Calculated properties

Ba4Hf3ZrS12 (P-1), -3% uniaxial strain along [001] | DFT-PBEsol | mean electron mass 0.29 electron masses
monoclinic ordered GeS0.375Se0.625 (C2/m) | DFT-PBE | volume 21.6 Å³ per atom
monoclinic Pb6S3Se2Te (P2/m) | DFT-PBEsol | volume 27.9 Å³ per atom
monoclinic Hf3Zr3SiC2N3 (Cm), (001) in-plane biaxial strain of +1.6% | PET-OMat-S (machine-learned potential) | energy relative to the unstrained cell 7.774 meV/atom | mean in-plane stress, positive in tension 5.650 GPa